Simulation summary

[r2SCAN+U] monoclinic Ti2CuRb2F12 [P2_1, No. 4]: total magnetic moment per atom = 0.00 Bohr magnetons per atom
[r2SCAN+rVV10] orthorhombic diamminenickel(II) chloride [Imm2, No. 44]: total magnetic moment per atom = 0.00 Bohr magnetons per atom
[r2SCAN+rVV10] trigonal ThAc2O4Br2 [P-3m1, No. 164]: total magnetic moment per atom = 0.00 Bohr magnetons per atom
[r2SCAN] tetragonal Ba2Sb [I422, No. 97]: total magnetic moment per atom = 0.27 Bohr magnetons per atom
[PBE] cubic cesium auride [Fm-3m, No. 225]: total magnetic moment per atom = 0.00 Bohr magnetons per atom
[r2SCAN] orthorhombic ReCoO4 [Cmmm, No. 65]: total magnetic moment per atom = 0.00 Bohr magnetons per atom
[r2SCAN] rhombohedral ZrThN2 [R-3m, No. 166]: total magnetic moment per atom = 0.00 Bohr magnetons per atom
[r2SCAN] monoclinic RuLaSi2 [P2_1/m, No. 11]: total magnetic moment per atom = 0.00 Bohr magnetons per atom
[r2SCAN+rVV10] TlCdO2Cl [R-3m]: total magnetic moment per atom = 0.00 Bohr magnetons per atom
[r2SCANh] orthorhombic AgNa3S2 [Ibam, No. 72]: total magnetic moment per atom = 0.00 Bohr magnetons per atom
[PBE] triclinic Ga3MnO6 [P-1, No. 2]: total magnetic moment per atom = 0.40 Bohr magnetons per atom
[r2SCAN] rhombohedral Fe2LaBaO6 [R-3, No. 148]: total magnetic moment per atom = 0.40 Bohr magnetons per atom
[r2SCAN+rVV10] Ni2Te2BrCl [Pmm2]: total magnetic moment per atom = 0.00 Bohr magnetons per atom
[r2SCAN] U2GeO2 [P-3m1]: total magnetic moment per atom = 0.00 Bohr magnetons per atom
[r2SCAN+rVV10] double perovskite cesium silver indium bromide: total magnetic moment per atom = 0.00 Bohr magnetons per atom
[r2SCAN+D4] orthorhombic NbBiSe2Br5 [F222, No. 22]: total magnetic moment per atom = 0.00 Bohr magnetons per atom
[PBE] rhombohedral silver bismuthate [R-3, No. 148]: total magnetic moment per atom = 0.00 Bohr magnetons per atom
[r2SCAN] cubic TlHg2Sr [Fm-3m, No. 225]: total magnetic moment per atom = 0.00 Bohr magnetons per atom
[r2SCAN+rVV10] tetragonal Cd2BaSb2 [I4/mmm, No. 139]: total magnetic moment per atom = 0.00 Bohr magnetons per atom
[PBE] monoclinic CrPtCs4Se4 [P2_1, No. 4]: total magnetic moment per atom = 0.00 Bohr magnetons per atom
[r2SCAN] ScRu4Si3 [I4/mmm]: total magnetic moment per atom = 0.00 Bohr magnetons per atom
[PBE] Cs3Au3Sb2 [R-3m]: total magnetic moment per atom = 0.00 Bohr magnetons per atom
[r2SCAN] monoclinic TlPtY2 [P2_1/m, No. 11]: total magnetic moment per atom = 0.00 Bohr magnetons per atom
[r2SCAN] tetragonal Mo2KO6 [P4/m, No. 83] (remark: the magnetic order is undecided): total magnetic moment per atom = 0.03 Bohr magnetons per atom